First-principles data

| Formula | Space group | System | Method | Remark | Result |
|---|---|---|---|---|---|
| CuAl2 | I4/mcm | Co on Al's site | PBEsol + defect scattering theory | not checked against measurements; it's magnetic in only some functionals | isotropic average of the dilute-limit defect resistivity per at.% 10.8 μΩ cm per at.% |
| MgSiO3 in non-crystalline form | - | reaction Si-O + NH3 → Si-NH2 + H-O of one molecule with one Si-O bond, for one 1.65 Å Si–O bond chosen for a low-energy transition state, attacked Si bonded to 4 O, leaving O bonded to 1 Si and 2 Mg at 93° and 113° to that bond | transition-state theory on r2SCAN+rVV10 | not checked against measurements; a learned potential made the glass; other bonds change too; the search is unsure in glasses with a metal; the highest of 2 saddles; includes the molecule's move from another atom, where it may react more easily; rough, as the saddle's unstable mode wasn't resolved; no tunnelling or back reaction | log₁₀ of the elementary-step rate constant in s⁻¹ once the molecule has reached the bond, at 400 °C -1.6; log₁₀ of the elementary-step rate constant in s⁻¹ once the molecule has reached the bond, at 900 °C 4.5 |
| hydroxylated β-Ga2O3 substrate, (010) face, OH site density 5.8 nm^-2 (terminal) and 5.8 nm^-2 (bridging) | - | reaction O-H* + GaMe3 → O-GaMe2* + CH4 (first ligand exchange), 1.37 nm² supercell | r2SCAN+rVV10 | - | ΔE_ZPE of the intrinsic activation barrier (adsorbed state → TS) -0.12 eV; ZPE contribution to the saddle-point energy relative to the separated reactants -0.03 eV; zero-point vibrational contribution to ΔE_ads in the pre-reaction state 0.09 eV; ZPE(separated products) − ZPE(separated reactants) 0.04 eV |
| AlN | - | H replacing N, q = -2, H relaxed off-site to a vacancy–interstitial-like geometry, no electron–phonon scattering, defect density 1e20 cm⁻³, isotropic average | r2SCAN + T-matrix and Boltzmann transport | this method missed its lab check on dopants that give free carriers; the defect's scattering is probably a little low; its structure depends on the supercell's size | lattice thermal conductivity (T = 300 K, boundary mean free path Λb = 20 nm) 26.8 W/m·K; lattice thermal conductivity (T = 300 K, boundary mean free path Λb = 100 nm) 53.6 W/m·K; lattice thermal conductivity (T = 300 K, boundary mean free path Λb = 1000 nm) 89.2 W/m·K |
| Si DB (back bonds: 2 Ge, 1 O) near the HfO2/SiO2/Si0.75Ge0.25(001) interface (Si0.75Ge0.25 pseudomorphic to Si) | - | 0.4 Å into the Si0.75Ge0.25 from interface 4, the lower (001) face of Si0.75Ge0.25 against SiO2, total charge 0, reaction: Si-H → bare Si + H in a nearby bond | r2SCAN + transition-state theory with a kT/h prefactor | one path at one site in one model; the bonds that change differ from those named; the same calculation in HSE06 missed its lab check | log10 of the ZPE-corrected forward rate constant in s⁻¹ at 125 °C -22.0; log10 of the ZPE-corrected forward rate constant in s⁻¹ at 400 °C -7.5; base-10 logarithm of the reverse rate constant (s⁻¹) including zero-point energy at 125 °C -1.8; base-10 logarithm of the reverse rate constant (s⁻¹) including zero-point energy at 400 °C 4.4 |
| GaN (P63mc) at a doping level of 1.2×10²¹ cm⁻³ (2.78% substitution of N by Se) | - | neutral dopants arranged periodically, fixed undoped r2SCAN cell, without spin-orbit interaction | HSE06 on r2SCAN geometries | not checked against measurements | impurity potential seen by electrons 1.21 eV from EC at a crystal momentum transfer of 0.61 Å⁻¹ (rms matrix element × V_cell) 66 eV Å³ |
| breaking of the silicon-silicon bond in Si(SiH3)F2-SiH3 (a molecular model of silicon) by HF under aqueous conditions | - | 1 further explicit water, etchant at 1 mol/L, direct path with no adduct | PBE0-D3(BJ)/SMD//B3LYP-D4 | this method missed its lab check | Gibbs free energy of the reactant complex relative to the separated reactants at 25 °C 25.5 kJ/mol; Gibbs energy of activation Δ‡G at 25 °C referenced to the separated reactants (Si–F bond making, Si–Si bond breaking, 2 hydrogen transfers) 117.9 kJ/mol; product-complex free energy at 25 °C, referenced to the free reactants -77.7 kJ/mol |
| surface reaction cyclo[C(CHCH)CHCHCHCH](ads) → cyclo[C(CHC)CHCHCHCH](ads) + H(ads) on Ru(10-11) | - | - | rev-vdW-DF2 | this method missed its lab check | transition-state energy relative to the adsorbed reactant 0.40 eV |
| wurtzite CoO(0001) with 5.7 bridging OH per nm² (a model of cobalt's native oxide) versus methylated amorphous SiO2 (a model of SiOCH), with 2.8 Si-CH3 and 1.4 OH per nm² | - | initial uptake of tricarbonyl(2,3-dimethylbutadiene)ruthenium with no inhibitor, precursor supplied at 10 Pa | transition-state theory on HSE06-D3(BJ)//r2SCAN+rVV10 (no better than guessing on published processes) | r2SCAN+rVV10 missed its lab check on sticking probabilities; first steps on ideal surfaces, not a film's selectivity; one patch of a glass that a learned potential made; the limits are for a further step that takes 1 s or no time; the slab may have a lower form; this approach missed its lab check on selectivity; uptake on SiOCH may be too low; uptake on oxidised Co may be too low | lower bound on log₁₀(r_Co,ox/r_SiOCH) for oxidized Co at 150 °C -4.5; lower bound on log₁₀(r_Co,ox/r_SiOCH) for oxidized Co at 250 °C -3.7; lower bound on log₁₀(r_Co,ox/r_SiOCH) for oxidized Co at 350 °C -3.0; upper limit of log10 of the uptake rate on oxidised Co over that on SiOCH at 150 °C 3.3; upper limit of log10 of the uptake rate on oxidised Co over that on SiOCH at 250 °C 4.8; upper limit of log10 of the uptake rate on oxidised Co over that on SiOCH at 350 °C 5.2 |
| am-InGaZnO4 | - | In atom (neighbours O at 2.10, 2.10, 2.12, 2.21, 2.29 and 2.40 Å; nearest metal Ga at 2.90 Å), sample 5, generated by quenching, no defect introduced | LAK ΔSCF on r2SCAN geometries | not checked against measurements; a learned potential made the glass | In 3d XPS binding energy shift vs. the mean over In atoms in the defect-free film 0.01 eV |
| beta-Si3N4 | - | Cr replacing Si, charge +1, spin 1/2, about Cs symmetry, nucleus: Si with 4 N at 1.72 to 1.77 Å, 3.06 Å from the atom with the most spin | HSE06 | the isotropic part lacks core polarization | ²⁹Si isotropic hyperfine coupling constant -10.9 MHz; axial spin-dipolar term b of the ²⁹Si A-tensor (A∥ = a_iso + 2b) -1.37 MHz |
| OH-terminated amorphous HfO2 (6.7 OH nm⁻²) | - | reaction [C4H4N]* + Hf(NMe2)4 → NMe2* + [C4H4N]Hf(NMe2)3 (Hf(NMe2)4 = tetrakis(dimethylamido)hafnium) at a full inhibitor layer of pyrrole (bound by pyrrole + OH* → C4H4N* + H2O; 3.3 per nm²), less one molecule per cell,, surface cell area 1.19 nm² | rev-vdW-DF2//r2SCAN+rVV10 | not checked against measurements; one patch of a glass that a learned potential made | ΔE, separated reactants → adsorbed products -0.51 eV; overall reaction energy, separated reactants to separated products -0.04 eV |
| hexagonal wurtzite GaN(0001) slab between the O-terminated (101) surfaces of two RuO2 electrodes shorted together | - | 8 cation planes thick, rutile RuO2 strained to fit the film, single domain, planes counted from the interface that the polarization points away from | r2SCAN+rVV10 | not checked against measurements; the electrode is strained by up to 5.2%; an electrode reconstructed; an interface reacted | DOS(EF) of cation plane 7 0.011 per eV per cation; DOS(EF) of cation plane 8 0.076 per eV per cation |
| Si on In's site with added H near the interface of amorphous Al2O3 on bixbyite In2O3(001) | - | 3.7 Å into the bixbyite In2O3 from interface 1 | HISS | one site in one model; not checked against measurements | defect passivation energy for atom exchange with H2 molecules at a mid-gap Fermi level in bixbyite-type In2O3 (negative when exothermic) -1.91 eV |
| dissociation of adsorbed CH3CCHCCH2 into adsorbed CH3CCHCCH and H on the Ni/Si-terminated NiSi(111) surface | - | - | harmonic transition-state theory on rev-vdW-DF2 | this method missed its lab check on barriers | log10(k1/s⁻¹), forward step, T = 200 °C 4.3; log10(k1/s⁻¹), forward step, T = 300 °C 6.0; log10(k1/s⁻¹), forward step, T = 400 °C 7.1; log10 kb (s⁻¹ per site, unit coverages) at 300 °C 3.1 |
| the reaction Hf(N(CH3)2)4(NH)* → Hf(N(CH3)2)4* + NH* on Hf/N-terminated HfN(100) | - | - | harmonic transition-state theory on r2SCAN+rVV10//rev-vdW-DF2 | the same calculation in rev-vdW-DF2 missed its lab check on barriers; the program warned about an electronic state | log10(k1/s⁻¹), forward step, T = 200 °C -9.2; log10(k1/s⁻¹), forward step, T = 300 °C -5.3; log10(k1/s⁻¹), forward step, T = 400 °C -2.5; log10 kb (s⁻¹ per site, unit coverages) at 300 °C 11.0 |
| gas-phase reaction InCl3(NCMe) → InCl3 + MeCN | - | NCMe: acetonitrile | r2SCAN-D4//PBE0-D3(BJ) | this method missed its lab check | BDE at 298 K 88.6 kJ/mol |
| reaction Rh(C2H4)2(acac)* + H* → Rh(C2H4)2* + Hacac* on Rh(211) | - | Hacac: acetylacetone (enol), acac: acetylacetonate | r2SCAN+rVV10//rev-vdW-DF2 | the same calculation in rev-vdW-DF2 missed its lab check; only an estimate, as no saddle converged; the slab's lower magnetic state isn't used | ETS − EIS, with the reactants adsorbed separately as the initial state 1.47 eV |
| OH-terminated amorphous Ta2O5 (4.7 OH nm⁻²) | - | reaction O-H* + MoOF4 → O-MoF4(OH)*, surface cell area 1.27 nm² | optB88-vdW//r2SCAN+rVV10 | r2SCAN+rVV10 missed its lab check on barriers; a lower path may exist; a proton moves first, over the path's highest saddle; includes a surface proton's move; one patch of a glass that a learned potential made; other bonds change too; the slab has a lower form | activation barrier relative to the adsorbed state 0.35 eV |
| dissociation of adsorbed CH3NHC into adsorbed CH3NC and H on Mo(110) | - | - | rev-vdW-DF2 | this method missed its lab check | transition-state energy relative to the adsorbed reactant 1.02 eV |
| the reaction CH3N(CH2)CHCHN(CH2)CH2* → CH3N(CH)CHCHN(CH2)CH2* + H* on Ni-terminated δ-Ni2Si(100) (axes b < a < c) | - | - | harmonic transition-state theory on r2SCAN+rVV10//rev-vdW-DF2 | the same calculation in rev-vdW-DF2 missed its lab check on barriers | log10(k1/s⁻¹), forward step, T = 200 °C 4.9; log10(k1/s⁻¹), forward step, T = 300 °C 6.3; log10(k1/s⁻¹), forward step, T = 400 °C 7.3; log10 kb (s⁻¹ per site, unit coverages) at 300 °C 8.9 |
| corundum (Al2O3) | - | Au replacing Al, lowest-energy configuration for each charge state | HSE06 | not checked against measurements | variation in defect formation energy with Fermi level at the top of the valence band, charge state -2, isotropic volume change of -1.5% 400 meV; variation in defect formation energy with Fermi level at the top of the valence band, charge state -2, isotropic volume change of +1.5% -396 meV; change in defect formation energy at -2% biaxial strain in the (001) plane for charge state -2, with the Fermi level at the VBM 874 meV; change in defect formation energy at +2% biaxial strain in the (001) plane for charge state -2, with the Fermi level at the VBM -1274 meV; E_form(ε = -1%) − E_form(ε = 0), uniaxial σ ∥ [100], q = -2, EF = EV, lowest-energy orientation 144 meV; E_form(ε = +1%) − E_form(ε = 0), uniaxial σ ∥ [100], q = -2, EF = EV, lowest-energy orientation -232 meV |
| wurtzite-structure Ga0.75Sc0.25N with 2.08% of its cation sites occupied by Lu | - | 0 GPa, one Ga35Sc12LuN48 quasirandom supercell, lowest of the unconstrained ferroelectric switching paths found, 48 formula units | LDA | not checked against measurements | polarization reversal barrier 89.3 meV per formula unit |
| reaction CHCHCHCHCCHC* + O* → CCHCHCHCCHC* + OH* on the Ni(111) surface | - | - | harmonic transition-state theory on r2SCAN+rVV10//rev-vdW-DF2 | the same calculation in rev-vdW-DF2 missed its lab check on barriers | log10 k_fwd (s⁻¹ per site, unit coverages) at 200 °C 2.5; log10 k_fwd (s⁻¹ per site, unit coverages) at 300 °C 4.4; log10 k_fwd (s⁻¹ per site, unit coverages) at 400 °C 5.8; log10 kb (s⁻¹ per site, unit coverages) at 300 °C 3.8 |